{"formula": "hcp elemental cadmium", "case": "under an applied pressure of 6 GPa", "xc": "LDA", "remark": "doubtful: the k-mesh, or the interpolation on it, may be too coarse", "resistivity times mean free path, ρλ (in the basal plane) [10⁻¹⁶ Ω m²]": 10.80, "resistivity times mean free path, ρλ (along c) [10⁻¹⁶ Ω m²]": 7.564}
{"formula": "Ru2IrSi3", "sg": "P4/mmm", "xc": "PBEsol", "resistivity times mean free path, ρλ (in the basal plane) [10⁻¹⁶ Ω m²]": 10.48, "resistivity times mean free path, ρλ (along c) [10⁻¹⁶ Ω m²]": 14.22, "Poisson's ratio (Hill average)": 0.393}